We ran rVV10 on C6Cl2N2S4 (P2_1/c) (under biaxial strain of +2.4% in the (001) plane) and found that its mean electron mass is 1.60 m_e.

When WAlS4 (C2/m) is calculated with r2SCAN, the median energy of the optical transitions is 2.302 eV.

We ran r2SCAN+SOC on UReB3 (P63/mmc) (+0.8% uniaxial strain along [11-20]) and found that its density of states within about 0.2 eV of the Fermi level is 0.819 states/eV per atom, its energy relative to the unstrained cell is 1.243 meV/atom and its uniaxial stress, positive in tension is 4.099 GPa.

We ran r2SCAN on Fe5Pt4Ni (Pmmm) (remark: doubtful: it includes the strain energy of another functional's geometry) and found that its energy of formation is -0.27 eV/atom.

When Co2AgCu (P4mm) is calculated with HISS, the net moment is 1.05 μB/atom.

When Ti3Co5Al4 (Pmm2) is calculated with AM05, the density of states within about 0.4 eV of the Fermi level is 0.743 states/eV per atom, the spin polarisation near the Fermi level is -7.92 % and the largest spin moment on one atom is 0.456 μB.

We ran HSE06 on Mg2TlAl2 (P2/m) and found that its theoretical band gap is 0.00 eV.

When TiNb2CoCu6 (P4mm) is calculated with PET-OMat-S (machine-learned potential), the elastic constant C44 is 79.62 GPa and the Poisson's ratio (Hill average) is 0.399.

When Cd5OSe4 (I-4m2) is calculated with MACE-MPA-0 (machine-learned potential), the elastic constant C44 is 17.25 GPa, the Poisson's ratio (Hill average) is 0.372, the longitudinal speed of sound in a polycrystal is 3.363 km/s, the transverse speed of sound in a polycrystal is 1.520 km/s and the elastic Debye temperature is 170.6 K.

When Sr2TiPt4Ga3 (P-4m2) is calculated with mBEEF (remark: doubtful: it includes the strain energy of another functional's geometry), the energy of formation is -0.93 eV/atom.

When YAgSe2 (R-3m) (in the ScAgSe2 lattice) is calculated with WC, the mean electron mass is 0.67 m_e.

We ran PET-OMat-S+D3(BJ) (machine-learned potential) on Be4MgTe5 (I-4m2) and found that its energy of formation is -0.38 eV/atom.

We ran PBEsol on Mg2ScAg (I4/mmm) and found that its density of states within about 0.2 eV of the Fermi level is 0.535 states/eV per atom.

We ran TASK on C4H4N8 (P2_1/c) (under an applied pressure of 4 GPa) (remark: doubtful) and found that its hole mass (harmonic mean over directions) is 2.283 m_e.

When C5H11NO2 (P2_1/c) is calculated with LDA, the mean electron mass is 2.57 m_e.

When PbZn4Se5 (I-4m2) is calculated with TASK (remark: doubtful), the hole mass (harmonic mean over directions) is 0.414 m_e.

When FeCo2Pd (P4/mmm) is calculated with r2SCAN, the net moment is 1.73 μB/atom.

When CaV4O10 (Pmm2) (collinear AFM, moments changing sign from one (100) plane to the next) is calculated with r2SCAN, the density of states within about 0.4 eV of the Fermi level is 0.191 states/eV per atom, the spin polarisation near the Fermi level is 18.00 %, the largest spin moment on one atom is 0.797 μB and the energy relative to the ferromagnetic start is 3.09 meV per V atom.

When AuSnSb (P4222) is calculated with r2SCAN (remark: doubtful), the energy relative to the F-43m order is 21.13 meV/atom.

When CsCuSe (P63/mmc) is calculated with r2SCAN, the elastic constant C33 is 61.64 GPa, the elastic constant C44 is 16.74 GPa, the Poisson's ratio (Hill average) is 0.248, the longitudinal speed of sound in a polycrystal is 3.559 km/s, the transverse speed of sound in a polycrystal is 2.059 km/s and the elastic Debye temperature is 222.9 K.

When AlB2 (P6/mmm) (+1% uniaxial strain along [1-100]) is calculated with r2SCAN+D3(BJ)-ATM, the volume is 8.4 Å³/atom.

When Ti5Mo4Cu (P4/mmm) is calculated with PET-OMat-S (machine-learned potential), the shear modulus (Hill average) is 9.05 GPa, the Young's modulus (Hill average) is 26.61 GPa, the elastic constant C11 is 194.3 GPa, the elastic constant C12 is 134.9 GPa, the elastic constant C13 is 125.2 GPa and the elastic constant C33 is 202.9 GPa.

We ran r2SCAN on Cr7Ga3 (C2/m) (+4.5% axial strain along [010] at fixed cross-section) (remark: doubtful) and found that its density of states within about 0.2 eV of the Fermi level is 0.400 states/eV per atom, its spin polarisation near the Fermi level is -7.88 %, its largest spin moment on one atom is 3.359 μB and its uniaxial stress, positive in tension is 6.896 GPa.

We ran PBEsol on VFePdNi (P2/m) and found that its volume is 12.3 Å³/atom.